Within BLYP, Ni4AgCuSb2 in P4/mmm is found to have a density of states within about 0.4 eV of the Fermi level of 0.539 states/eV per atom.
Within PW91, Ga2InCu3S3Se3 in P31m is found to have a density of states within about 0.4 eV of the Fermi level of 0.251 states/eV per atom.
K substituting for Ba in ThCr2Si2-type BaPd2As2 in I4/mmm (1 in 5) was studied in DFT-r2SCAN, where its density of states within about 0.4 eV of the Fermi level equals 0.485 states/eV per atom.
Within DFT-PBE, Mg replacing Cd (MgCd) in In2CdPdLi4 in R3m (1 in 4) is found to have a density of states within about 0.4 eV of the Fermi level of 0.345 states/eV per atom.
Ti2HfCN2 in Immm was studied in DFT-r2SCAN, where its density of states within about 0.4 eV of the Fermi level equals 0.321 states/eV per atom.
The (11-20) facet of MnSb in P6_3/mmc (6.0 Å film) was studied in DFT-PBEsol, where its density of states within about 0.4 eV of the Fermi level equals 0.703 states/eV per atom, its spin polarisation near the Fermi level equals -3.11 % and its largest spin moment on one atom equals 3.415 μB.
Within DFT-PBE, a neutral Os vacancy defect (VOs) in OsK2Br6 in Fm-3m (36-atom cell) is found to have a density of states within about 0.4 eV of the Fermi level of 0.631 states/eV per atom, a spin polarisation near the Fermi level of -28.56 %, a net spin moment of the cell of 7.963 μB and a largest spin moment on one atom of 1.706 μB.
Within r²SCAN+rVV10, SnSi5C4Ge2 in P1 is found to have a density of states within about 0.4 eV of the Fermi level of 0.077 states/eV per atom.
A neutral Si vacancy defect (VSi) (next to 6 Ir and 3 Ti) in Ir3Ti3GeSi2 in P3 (27-atom cell) was studied in DFT-r2SCAN, where its density of states within about 0.4 eV of the Fermi level equals 0.515 states/eV per atom.
Within r²SCAN+rVV10, LaAl2Ge2 in P-3m1 is found to have a density of states within about 0.4 eV of the Fermi level of 0.343 states/eV per atom.
Fe replacing Co (FeCo) (site 2 of 8) in Ni3Co8Ir3 in P3m1 (12.5% Fe) was studied in DFT-PBE, where its density of states within about 0.4 eV of the Fermi level equals 1.233 states/eV per atom, its spin polarisation near the Fermi level equals -38.44 %, its net spin moment of the cell equals 17.77 μB and its largest spin moment on one atom equals 2.579 μB.
Within DFT-PBE, Al replacing Si (AlSi) in PbK2SiTe4 in C2/m (25% Al) is found to have a density of states within about 0.4 eV of the Fermi level of 0.476 states/eV per atom.
A neutral C vacancy defect (VC) in CSi9 in I-4m2 (50-atom cell) was studied in GFN1-xTB (tight binding), where its density of states within about 0.4 eV of the Fermi level equals 0.175 states/eV per atom.
Within DFT-r2SCAN, Mo substituting for Re in hexagonal ReB2 in P63/mmc (25% Mo) is found to have a density of states within about 0.4 eV of the Fermi level of 0.257 states/eV per atom.
Within DFT (LDA), WNbTe4 in P-6m2 is found to have a density of states within about 0.4 eV of the Fermi level of 0.473 states/eV per atom.
Neutral Cu at an interstitial site (Cu_i) in Ga3AsSb2 in P3m1 (24-atom cell) was studied in optB88-vdW, where its density of states within about 0.4 eV of the Fermi level equals 0.120 states/eV per atom.
Within SCAN, a neutral S vacancy defect (VS) (site 1 of 2) in Hf2S2SeTe in Pm (24-atom cell) is found to have a density of states within about 0.4 eV of the Fermi level of 0.370 states/eV per atom.
Within SCAN, RuMoP in P31m (remark: doubtful) is found to have a density of states within about 0.4 eV of the Fermi level of 0.738 states/eV per atom.
Within DFT-PBEsol, a neutral Te vacancy defect (VTe) in CsTeSeO6 in Imma (36-atom cell) (remark: doubtful) is found to have a density of states within about 0.4 eV of the Fermi level of 0.339 states/eV per atom.
Within optB88-vdW, Ba in Im-3m is found to have a density of states within about 0.4 eV of the Fermi level of 1.410 states/eV per atom.
MoWTe4 in Pmn2_1 was studied in DFT-PBE, where its density of states within about 0.4 eV of the Fermi level equals 0.332 states/eV per atom.
Within DFT-PBE, Ga substituting for Pt (site 1 of 3) in Pt3NiSi4 in Pm (16.7% Ga) is found to have a density of states within about 0.4 eV of the Fermi level of 0.363 states/eV per atom.
MoW3B8 in P3m1 was studied in TPSS (remark: doubtful: the average over energy may be far from the value at the Fermi level itself, and can even change the other way), where its density of states within about 0.4 eV of the Fermi level equals 0.275 states/eV per atom.
Within DFT-PBEsol, IrPt7 in Cmmm is found to have a density of states within about 0.4 eV of the Fermi level of 1.460 states/eV per atom.